Computed values

bare (0001) surface of hexagonal La2O3, reaction LaCl3(CO)* + 3 H* (on O) → La vacancy holding 3 H + LaCl3(CO)(g) at a top La atom (originally bonded to 6 O), in-plane supercell area: 1.20 nm2 | RPBE//r2SCAN+rVV10 (remark: not checked against measurements; a state may be metastable) | energy cost of releasing the etch product from the surface into the gas phase: 1.99 eV
MgF2(110), reaction Mg(acnac)* + F* → Mg vacancy + MgF(acnac)(g) (acnac = 4-iminopent-2-en-2-olate) at a top Mg atom (originally bonded to 5 F), 1.58 nm² cell | RPBE//r2SCAN+rVV10 (remark: not checked against measurements) | energy cost of releasing the etch product from the surface into the gas phase: 3.26 eV
HfF4 surface with (100) orientation, reaction Hf(tfac)3* + F* → Hf vacancy + HfF(tfac)3(g) (tfac = trifluoroacetylacetonate) at a top Hf atom (originally bonded to 6 F), in-plane supercell area: 1.52 nm2 | ωB97M-V//r2SCAN+rVV10 (remark: not checked against measurements; a state may be metastable; crowded by its periodic images) | energy cost of releasing the etch product from the surface into the gas phase: 4.46 eV
β-ZrF4(100) with one added ZrF4 unit, reaction Zr(dmae)* + 3 F* → ZrF3(dmae)(g) (dmae = 2-dimethylaminoethoxide) at the added Zr atom (originally bonded to 6 F), 1.54 nm² cell | ωB97M-V//r2SCAN+rVV10 (remark: not checked against measurements) | energy cost of releasing the etch product from the surface into the gas phase: 2.90 eV
a-HfOF2, reaction Hf(NMe2)* + 3 F* → Hf vacancy + HfF3(NMe2)(g) at a top Hf atom (originally bonded to 6 F), in-plane supercell area: 1.39 nm2 | r2SCAN+rVV10 (remark: not checked against measurements; one site of one small amorphous model) | energy cost of releasing the etch product from the surface into the gas phase: 3.29 eV
FeCl2 surface with (10-14) orientation, reaction Fe(CH3)2* → Fe vacancy + Fe(CH3)2(g) at a top Fe atom (originally bonded to 5 Cl), in-plane supercell area: 1.50 nm2 | rev-vdW-DF2//r2SCAN+rVV10 (remark: not checked against measurements; another spin state is close in energy; includes a rearrangement of the surface; its electronic state is in doubt; the vacancy's form may be peculiar to r2SCAN+rVV10) | energy cost of releasing the etch product from the surface into the gas phase: 2.20 eV
fluorinated In2O3(111) surface of the bixbyite phase at a F coverage of 3.4 nm⁻², reaction In(OH)3* → In vacancy + In(OH)3(g) at a top In atom (originally bonded to 3 O and 3 F), in-plane supercell area: 1.78 nm2 | HSE06-D3(BJ)//r2SCAN+rVV10 (remark: not checked against measurements) | energy cost of releasing the etch product from the surface into the gas phase: 6.51 eV
(110) facet of α-PdCl2, reaction Pd(Me2amd)2* → Pd vacancy + Pd(Me2amd)2(g) (Me2amd = N,N'-dimethylacetamidinate) at a top Pd atom (originally bonded to 4 Cl), in-plane supercell area: 1.55 nm2 | r2SCAN+rVV10 (remark: not checked against measurements) | energy cost of releasing the etch product from the surface into the gas phase: 3.98 eV
fluorinated monoclinic HfO2(-111), with 18.3 F per nm², reaction Hf(SCH3)3* + F* → Hf vacancy + HfF(SCH3)3(g) at a top Hf atom (originally bonded to 6 F; already out on the surface, 6.3 Å from its lattice site), in a rebuilt form of the surface, 1.31 nm² cell | HSE06-D3(BJ)//r2SCAN+rVV10 (remark: not checked against measurements; includes a rearrangement of the surface; the surface has many rebuilt forms, and lower ones may exist; the surface is metastable, as it has a lower form) | energy cost of releasing the etch product from the surface into the gas phase: 3.78 eV
MgCl2 surface with (10-14) orientation, reaction Mg(tfac)* + Cl* → Mg vacancy + MgCl(tfac)(g) (tfac = trifluoroacetylacetonate) at a top Mg atom (originally bonded to 5 Cl), in-plane supercell area: 1.56 nm2 | RPBE//r2SCAN+rVV10 (remark: not checked against measurements) | energy cost of releasing the etch product from the surface into the gas phase: 1.07 eV
rutile-structured SnO2(110) after surface fluorination to 9.3 F/nm², reaction Sn(tfac)4* → Sn vacancy + Sn(tfac)4(g) (tfac = trifluoroacetylacetonate) at a top Sn atom (originally bonded to 5 O and 1 F), in-plane supercell area: 1.29 nm2 | rev-vdW-DF2//r2SCAN+rVV10 (remark: not checked against measurements; a state may be metastable; crowded by its periodic images; sensitive to the slab's thickness; the last uptake includes an O atom's return to its site) | energy cost of releasing the etch product from the surface into the gas phase: 1.92 eV
CoCl2(10-14) with a single CoCl2 unit added, reaction Co(CH3CN)2* + 2 Cl* → CoCl2(CH3CN)2(g) at the added Co atom (originally bonded to 4 Cl), in-plane supercell area: 1.49 nm2 | r2SCAN+rVV10 (remark: not checked against measurements) | energy cost of releasing the etch product from the surface into the gas phase: 1.85 eV
(100) ScF3 at the fivefold site, reaction Sc(tfac)3* → Sc vacancy + Sc(tfac)3(g) (tfac = trifluoroacetylacetonate) at a top Sc atom (originally bonded to 5 F), in-plane supercell area: 1.62 nm2 | RPBE//r2SCAN+rVV10 (remark: not checked against measurements; a state may be metastable; crowded by its periodic images; includes a rearrangement of the surface; the vacancy's form may be peculiar to r2SCAN+rVV10) | energy cost of releasing the etch product from the surface into the gas phase: 0.07 eV
LaF3(0001), reaction La(CH3CN)2* + 3 F* → La vacancy + LaF3(CH3CN)2(g) at a top La atom (originally bonded to 9 F), 1.33 nm² cell | RPBE//r2SCAN+rVV10 (remark: not checked against measurements; a state may be metastable) | energy cost of releasing the etch product from the surface into the gas phase: 1.41 eV
LaCl3(10-10), reaction La(en)* + 3 Cl* → La vacancy + LaCl3(en)(g) (en = ethylenediamine) at a top La atom (originally bonded to 8 Cl), 1.96 nm² cell | HSE06-D3(BJ)//r2SCAN+rVV10 (remark: not checked against measurements) | energy cost of releasing the etch product from the surface into the gas phase: 4.96 eV
chlorine-terminated m-HfO2(-111) with a Cl surface density of 9.2 nm⁻², reaction Hf(OiPr)4* → Hf vacancy + Hf(OiPr)4(g) at a top Hf atom (originally bonded to 4 O and 3 Cl), in-plane supercell area: 1.31 nm2 | rev-vdW-DF2//r2SCAN+rVV10 (remark: not checked against measurements; a state may be metastable; includes the strain of a crowded layer; may include a rearrangement of the surface) | energy cost of releasing the etch product from the surface into the gas phase: 1.81 eV
α-AlF3(01-12) at the hexacoordinated surface site, reaction Al(NH3)* + 3 F* → Al vacancy + AlF3(NH3)(g) at a top Al atom (originally bonded to 6 F), in-plane supercell area: 1.92 nm2 | RPBE//r2SCAN+rVV10 (remark: not checked against measurements; a state may be metastable) | energy cost of releasing the etch product from the surface into the gas phase: 2.99 eV
clean bixbyite Y2O3(111), reaction Y(dmae)3* + 3 H* (on O) → Y vacancy holding 3 H + Y(dmae)3(g) (dmae = 2-dimethylaminoethoxide) at a top Y atom (originally bonded to 5 O), in-plane supercell area: 1.94 nm2 | r2SCAN+rVV10 (remark: not checked against measurements; a state may be metastable) | energy cost of releasing the etch product from the surface into the gas phase: 6.82 eV
CuCl2 surface with (001) orientation, reaction Cu(tfac)2* → Cu vacancy + Cu(tfac)2(g) (tfac = trifluoroacetylacetonate) at a top Cu atom (originally bonded to 4 Cl), in-plane supercell area: 1.67 nm2 | RPBE//r2SCAN+rVV10 (remark: not checked against measurements; a lower magnetic state may exist; a state is an ion pair, not a neutral adsorbed molecule; its electronic state is in doubt) | energy cost of releasing the etch product from the surface into the gas phase: -0.52 eV
GaF3(01-12) with a single GaF3 unit added, reaction Ga(C2H5)* + 2 F* → GaF2(C2H5)(g) at the added Ga atom (originally bonded to 6 F), in-plane supercell area: 2.01 nm2 | HSE06-D3(BJ)//r2SCAN+rVV10 (remark: not checked against measurements) | energy cost of releasing the etch product from the surface into the gas phase: 2.56 eV
HfF4(100) with one added HfF4 unit, reaction Hf(CO)* + 4 F* → HfF4(CO)(g) at the added Hf atom (originally bonded to 6 F), 1.52 nm² cell | RPBE//r2SCAN+rVV10 (remark: not checked against measurements) | energy cost of releasing the etch product from the surface into the gas phase: -0.09 eV
SrF2(111), reaction Sr(CF3COO)* + F* → Sr vacancy + SrF(CF3COO)(g) at a top Sr atom (originally bonded to 7 F), 1.29 nm² cell | HSE06-D3(BJ)//r2SCAN+rVV10 (remark: not checked against measurements) | energy cost of releasing the etch product from the surface into the gas phase: 6.24 eV
AgCl(100), reaction Ag(PMe3)* + Cl* → Ag vacancy + AgCl(PMe3)(g) at a top Ag atom (originally bonded to 4 Cl), 1.81 nm² cell | RPBE//r2SCAN+rVV10 (remark: not checked against measurements; the whole slab distorted, so it may not be the real surface) | energy cost of releasing the etch product from the surface into the gas phase: -0.35 eV
unpassivated Cu2O(111) surface, reaction CuCl(NH3)* + H* (on O) → Cu vacancy holding 1 H + CuCl(NH3)(g) at a top Cu atom (originally bonded to 1 O), in-plane supercell area: 1.24 nm2 | RPBE//r2SCAN+rVV10 (remark: not checked against measurements; a state may be metastable; its electronic state is in doubt) | energy cost of releasing the etch product from the surface into the gas phase: 1.31 eV